Simulation summary

We ran SCAN+rVV10 on bcc indium metal and found that its average DOS within approximately ±0.2 eV of the Fermi level is 0.444 states/eV per atom and its average Fermi velocity is 15.64 10⁵ m/s.
We ran TPSS on tetragonal MnCu₃Zn₄ (No. 123) and found that its average DOS within approximately ±0.2 eV of the Fermi level is 0.573 states/eV per atom, its spin polarisation in the vicinity of the Fermi level is -7.26 % and its maximum spin magnetic moment on a single atom is 0.540 Bohr magnetons.
When ZrTa3 (Fm-3m) (on the lattice of TiTa3) is calculated with PBEsol, the average DOS within approximately ±0.2 eV of the Fermi level is 1.449 states/eV per atom, the average Fermi velocity is 5.072 10⁵ m/s, the Hill shear modulus is 57.15 GPa, the E_VRH is 157.8 GPa, the C11 is 287.2 GPa and the C12 is 186.5 GPa.
When hexagonal La₆CoSn₂ (No. 189) ((0001) plane strained biaxially by -0.75%) is calculated with v2-sregTM, the average DOS within approximately ±0.2 eV of the Fermi level is 1.369 states/eV per atom.
When tetragonal MoCo₄Al₅ (No. 123) ((001) plane strained biaxially by +2.4%) is calculated with optPBE-vdW, the average DOS within approximately ±0.2 eV of the Fermi level is 0.746 states/eV per atom and the average in-plane normal stress (+ tensile, − compressive) is 6.007 GPa.
We ran r²SCAN on orthorhombic NbSi₃C₄ (No. 38) (under an applied pressure of 6 GPa) and found that its average DOS within approximately ±0.2 eV of the Fermi level is 0.267 states/eV per atom.
We ran rev-vdW-DF2 on monoclinic Sn₂S₂SeTe (No. 8) and found that its average DOS within approximately ±0.2 eV of the Fermi level is 0.190 states/eV per atom.
We ran HSE06 on trigonal Ta₄V₅ (No. 164) (remark: doubtful: it relaxed to a cell whose proportions differ from the given one's by over 8%) and found that its average DOS within approximately ±0.2 eV of the Fermi level is 0.996 states/eV per atom, its Hill shear modulus is 44.60 GPa, its E_VRH is 124.5 GPa, its C11 is 267.9 GPa, its C12 is 155.3 GPa and its C13 is 162.7 GPa.